{"compound": "PtAg", "space_group": "P-6m2", "method": "vdW-DF3-opt1", "density of states within about 0.2 eV of the Fermi energy [states/eV per atom]": 0.409, "mean carrier speed at the Fermi energy [10⁵ m/s]": 8.586}